Simulation summary

Calculations on an O atom (bonded to 1 In, 2 Ga and 1 Zn; 3.07 Å from the defect) at an O vacancy holding one H (charge +1; as H on metal; the missing O was bonded to 1 In, 1 Ga and 1 Zn; nearest metals Ga at 2.0 Å, In at 2.1 Å, Zn at 2.7 Å, In at 3.1 Å and Ga at 3.4 Å) in InGaZnO$_4$ quenched into the amorphous state at 270 K ps⁻¹ with HSE06 on r2SCAN geometries (remark: such values missed their lab check; a learned potential made the glass) yield a NQCC C_Q for ¹⁷O of -2.30 MHz.
Calculations on O-site vacancy in 1:5 Ga:Zn amorphous oxide (cation atomic ratio) (150-atom sample no. 2) with DFT (r2SCAN) (remark: a learned potential made the glass; not checked against measurements) yield a mean relative energy of all O-site configurations, each locally relaxed only, vs. the lowest-energy structure found, charge +2 of 1.94 eV and a site-to-site standard deviation of the energy across all O sites, charge state +2, local relaxation only of 0.72 eV.
With r2SCAN+rVV10, we obtain for bis(acetylacetonato)dicarbonylruthenium adsorbed on clean C54-TiSi$_2$(001) surface (1.57 nm² cell) (remark: not checked against measurements; a lower, reacted state exists; includes a rearrangement of the surface; the adsorbed molecule has a nearly broken bond; the slab has a lower form) a molecular adsorption energy (negative if bound) of -4.53 eV.
Calculations on Ru(Me-amd) adsorbed on Ru(10-15) (Me-amd: N,N'-dimethylacetamidinate) with rev-vdW-DF2 yield a minimum Ru-Ru bond length between adsorbate and surface of 2.45 angstrom, a shortest N-Ru distance (adsorbate N, surface Ru) of 2.10 angstrom, a length of the longest C-N bond within the adsorbed species of 1.48 angstrom, a C–C bond length in the adsorbate of 1.50 angstrom and an internal Ru-N bond length of the adsorbate of 2.14 angstrom.